| formula | case | theory | remark | result |
|---|---|---|---|---|
| Al-doped orthorhombic Pbcn Hf0.75Zr0.25O2 with 6.25% of cation sites doped and charge-compensating O vacancies on 1.56% of O sites | fully relaxed Hf23Zr7Al2O63 supercell, one special quasi-random structure | r2SCAN+rVV10 | - | V per cation 35.72 Å3 |
| bare Si(111), with adatoms and rest atoms (2×2) | Cl atom (bonded to Si of the surface) of reacted SiMe3Cl (split into C3H9Si (on Si) and Cl (on Si)), θ = 0.65 nm⁻² | HSE06 ΔSCF on r2SCAN+rVV10 geometries | its lab check passed, but had no case like this; the real surface's full reconstruction is left out; other products may be lower | Cl 2p3/2 binding energy (referenced to the vacuum level of the adsorbate-free surface, calibrated to one measured line) 203.72 eV |
| h-BN | vacant N site complexed with B-site Mg, at the measured lattice, charge -2, atom: B with 2 N at 1.49 to 1.62 Å and 1 B at 1.86 Å, 1.2 Å from the defect | r2SCAN ΔSCF | such values missed their lab check, which had only other elements | B 1s core-level shift relative to the perfect crystal -3.76 eV; B 1s initial-state CLS vs. defect-free bulk -2.29 eV; final-state contribution to the B 1s core-level shift relative to the perfect crystal -1.47 eV |
| freestanding 1LG | one impact of a neutral 50 eV Ar atom, 75° off-normal incidence, aimed along a line 1.77 Å from one top-layer C atom and 1.39 Å from another, substrate temperature 0 K | r2SCAN molecular dynamics | not checked against measurements; one trajectory, not a mean | E_kin(reflected Ar) 45.62 eV; scattered Ar energy normalized to its incident energy 91.2 %; Ar reflection angle (from the surface normal) 76 degrees; deflection angle of the reflected Ar from its incoming direction 29 degrees |